Calculated properties

Within DFT (r2SCAN), He trapped at a vacancy of Si in TiSi2 [Cmcm] (the lowest of the inequivalent Si sites, He next to 6 Ti and 6 Si) is found to have a Bader charge of He of -0.12 e and a Bader volume of He of 5.4 Å³.

Within DFT (r2SCAN), interstitial helium (He_i) diffusion in ruthenium monosilicide [Pm-3m] (at the top of the highest barrier on the 3D diffusion pathway, 2 Ru and 3 Si neighboring He) is found to have a Bader charge of He of -0.14 e and a Bader volume of He of 3.3 Å³.

He migration by the interstitial mechanism in IrO2 [P42/mnm] (at the highest saddle for diffusion in three dimensions, He next to 4 O and 3 Ir) was studied in DFT (r2SCAN), where its Bader charge of He equals -0.05 e and its Bader volume of He equals 3.4 Å³.

Within DFT (r2SCAN), He trapped at a vacancy of N in TiAlN2 [I41/amd] (He next to 2 Ti and 1 Al and 3 N) is found to have a Bader charge of He of -0.15 e and a Bader volume of He of 4.0 Å³.

Within r²SCAN+rVV10, one He atom in vitreous MgAl2O4 (at one cell's bottleneck, in a ring of 3 Al, 1 Mg and 4 O atoms, centred 1.79 Å from the nearest atom of the undisturbed glass, closest contact He to Al 1.87 Å, at the transition state) (remark: a learned potential made the glass) is found to have a Bader charge of He of -0.07 e, a largest displacement of an atom of the glass of 0.20 Å and a strain energy of the glass of 0.21 eV.

One He atom captured by the Sc monovacancy in Al1 Sc1 [Pm-3m] (He coordinated by 8 Al and 6 Sc) was studied in DFT (r2SCAN), where its Bader charge of He equals -0.11 e and its Bader volume of He equals 6.4 Å³.